DFT results

## ordered Hf0.5Zr0.5O2 (space group #7), F_O–F_O center, polar orthorhombic phase, Hf and Zr in alternate (001) planes, charge +1, spin 1/2, on the O site with 1 Hf and 2 Zr at a mean 2.11 Å and the O site with 2 Hf and 1 Zr at a mean 2.11 Å, about C1 symmetry, nucleus: Zr with 7 O at 2.03 to 2.30 Å, 3.47 Å from the atom with the most spin
PBEsol on HSE06 geometries results
remark: hardly checked against measurements for such a metal; this charge is never the stable one; the orbital term is left out, and may be large; the isotropic part lacks core polarization
axial ⁹¹Zr hyperfine coupling b (A∥ = a + 2b): 0.65 MHz

## monoclinic zirconium(IV) oxide, N_O–F_i center, charge -1, spin 1/2, on the O site with 3 Zr at a mean 2.09 Å, about C1 symmetry, nucleus: Zr with 6 O at 2.08 to 2.32 Å, 1 N at 2.12 Å and 1 F at 2.28 Å, 2.12 Å from the atom with the most spin
PBEsol on HSE06 geometries results
remark: this charge is never the stable one; the isotropic part lacks core polarization
axial ⁹¹Zr hyperfine coupling b (A∥ = a + 2b): -2.81 MHz

## zircon-type ZrSiO4, H_i–H_i center, charge +1, spin 1/2, about C1 symmetry, nucleus: Zr with 8 O at 2.16 to 2.49 Å, with the most spin
HSE06 results
remark: hardly checked against measurements for such a metal; this charge is never the stable one; the orbital term is left out, and may be large; the isotropic part lacks core polarization
axial ⁹¹Zr hyperfine coupling b (A∥ = a + 2b): 25.4 MHz